HSE06 hybrid DFT run on HfMg2O4 (space group C2/m) finished: computed lowest direct bandgap = 5.555 eV
r2SCAN meta-GGA run on HgNa2Rb2P2 (space group R-3m) finished: average electron effective mass = 0.30 m_e
HSE06 hybrid DFT run on Ti6O (space group P-31m), +1% biaxial strain in the (11-20) plane finished: computed electronic band gap = 0.0 eV
HSE06+D3(BJ) run on As4S3O (space group P1) (remark: doubtful) finished: computed electronic band gap = 0.7 eV
DFT (PBEsol) run on RhRu2 (space group I4/mmm) finished: cell volume per atom = 13 Å^3/atom
DFT (PBEsol) run on YLiTe2 (space group P3m1) finished: cell volume per atom = 30 Å^3/atom
HSE06 hybrid DFT run on Cs2SeSO5 (space group P1) finished: lattice parameter a = 5.407 angstrom, lattice constant b = 5.809 angstrom, unit-cell parameter c = 7.852 angstrom, mass density = 3.359 g/cm³, average distance from each atom to its closest neighbor = 1.921 angstrom
DFT (PBEsol) run on AlCuF6 (space group R-3) finished: cell volume per atom = 11 Å^3/atom
DFT (PBEsol) run on Ba2BN2Br (space group R-3m) finished: formation enthalpy = -1.5 eV per atom
PBEsol on HSE06 bands+SOC run on ordered Ge0.125Si0.875 (space group P-4m2) finished: basal-plane μ_p at 300 K = 764.5 cm²/Vs, hole mobility μ_h along [001] at 300 K = 761.0 cm²/Vs, μ_p (∥ stress, 300 K) = 761.0 cm²/Vs, average μ_h normal to the stress axis at 300 K = 764.5 cm²/Vs
HSE06 hybrid DFT run on HfO2 (space group P42/nmc) finished: computed electronic band gap = 6.4 eV [lab value: HfO2 (amorphous): band gap 5.7 eV (electron energy loss spectroscopy)]
r2SCAN+D3(BJ) run on Zn2ScSbSO5 (space group P1) finished: computed electronic band gap = 2.2 eV
BEEF-vdW run on VWS4 (space group Amm2), on the lattice of NbWS4 finished: computed electronic band gap = 0.0 eV
PET-OMat-S+D3(BJ) (machine-learned potential) run on ceria (CeO2) (space group Fm-3m), under uniaxial strain of +0.75% in the [001] direction finished: strain energy per atom = 0.695 meV per atom, uniaxial tensile stress (negative in compression) = 2.228 GPa
SG4 run on Ga3CuP2Se2 (space group P-4m2) finished: bulk modulus B = 78 GPa
PET-OMAD-S+D3(BJ) (machine-learned potential) run on Al7As2Sb5 (space group R3m) finished: modulus of rigidity (Hill average) = 29.24 GPa, isotropic Young's modulus in the Voigt–Reuss–Hill (VRH) scheme = 75.19 GPa, elastic modulus C11 = 102.3 GPa, elastic modulus C12 = 37.84 GPa, elastic modulus C13 = 33.38 GPa, elastic modulus C33 = 112.9 GPa
rVV10 run on ZrHfS3Te (space group Cm), (100) biaxial strain, ε = +1.5% finished: lowest ω_opt(Γ) (< 0 if imaginary) = 56.41 cm^-1
PET-MAD-S 1.6 (machine-learned potential) run on GaTlPAs (space group R3m), at the lattice parameters of InGaPAs (remark: without LO-TO splitting) finished: ω_max(Γ) = 372 cm^-1
PET-OMat-S (machine-learned potential) run on Mg3RbCsSiAs4 (space group P2) finished: formation enthalpy = -0.6 eV per atom
PET-MAD-S 1.6+D3(BJ) (machine-learned potential) run on YHTeSe (space group Pm) finished: cell volume per atom = 27 Å^3/atom
MACE-MPA-0 (machine-learned potential) run on SnSrBa2O (space group P4/mmm) finished: lowest ω_opt(Γ) (< 0 if imaginary) = 47.77 cm^-1
HSE06 hybrid DFT run on Sc6O (space group P-31m), at 1.5 GPa finished: cell volume per atom = 21 Å^3/atom
DFT (PBEsol) run on NaMoTl2F6 (space group Fm-3m), +1% biaxial strain in the (111) plane finished: largest single-site spin moment (m_max) = 1.882 μB, strain energy per atom = 0.460 meV per atom, half-trace of the in-plane stress tensor (compression negative) = 0.520 GPa
PET-MAD-S 1.6 (machine-learned potential) run on B2NP (space group I-42d), under 6 GPa pressure finished: cell volume per atom = 8 Å^3/atom
HSE03 run on NbSrSbO6 (space group P312) finished: computed electronic band gap = 4.1 eV
PET-OMat-S (machine-learned potential) run on AgLaCaS3 (space group P2_1/m) finished: bulk modulus B = 54 GPa
r2SCAN-L run on OsTa2 (space group P-3m1) finished: cell volume per atom = 17 Å^3/atom
vdW-DF-cx run on PtBa2O4 (space group Pbam) finished: formation enthalpy = -2.1 eV per atom
HSE06 hybrid DFT run on Ag2RbFrTe2 (space group P-3m1) finished: computed electronic band gap = 1.2 eV
GW (G0W0@HSE06) run on BaBO3 (space group P1), under 1.5 GPa pressure finished: computed lowest direct bandgap = 6.771 eV
HSEsol run on Ir6Ge2Si (space group P-6) finished: cell volume per atom = 14 Å^3/atom
sX-LDA run on GaInBP3 (space group P6_3mc), (0001) biaxial strain, ε = -1% finished: computed lowest direct bandgap = 0.283 eV